DFT results

## BiSn₅Se₆ (No. 12), substitutional In impurity at the Sn site (site 3 of 3), 1 in every 20 substituted
r2SCAN+rVV10 results
remark: doubtful: it includes the strain energy of another functional's geometry
substitution energy: -0.62 eV